1. RbTlCaI$_{4}$ (space group #107): r2SCAN+rVV10 band center ε_5p − E$_{VBM}$ of occupied I states -1.14 eV
2. LaAgGe₂S₆ (space group C2/c): r2SCAN meta-GGA band center ε_4s − E$_{VBM}$ of occupied Ge states -10.17 eV, electron occupation of the 4p subshell per germanium atom 2.1, electron occupation of the 3p subshell per sulfur atom 4.6, band center ε_3p − E$_{VBM}$ of occupied S states -2.42 eV
3. alpha-stannous telluride: r2SCAN+rVV10 band center ε_5p − E$_{VBM}$ of occupied Te states -3.28 eV
4. CuAuAl$_{2}$Te$_{4}$ (space group #31): r2SCAN+rVV10 band center ε_5s − E$_{VBM}$ of occupied Te states -12.05 eV, electron occupation of the 5p subshell per tellurium atom 4.5, band center ε_5p − E$_{VBM}$ of occupied Te states -3.54 eV
5. Tl$_{2}$YNpCl$_{8}$ (space group #10): r2SCAN+U band center ε_5f − E$_{VBM}$ of occupied Np states -0.38 eV, electron occupation of the 3p subshell per chlorine atom 5.4, band center ε_3p − E$_{VBM}$ of occupied Cl states -3.03 eV
6. Cs2CeCl6 (space group P-3m1): r2SCAN+rVV10 band center ε_3p − E$_{VBM}$ of occupied Cl states -0.98 eV
7. Cs$_{3}$In$_{2}$Cl$_{9}$ (space group #167): r2SCAN+rVV10 band center ε_3p − E$_{VBM}$ of occupied Cl states -1.06 eV
8. Ag2Bi2S3Cl2 (space group P-1): r2SCAN meta-GGA band center ε_3p − E$_{VBM}$ of occupied S states -2.69 eV, electron occupation of the 3p subshell per chlorine atom 5.6, band center ε_3p − E$_{VBM}$ of occupied Cl states -2.68 eV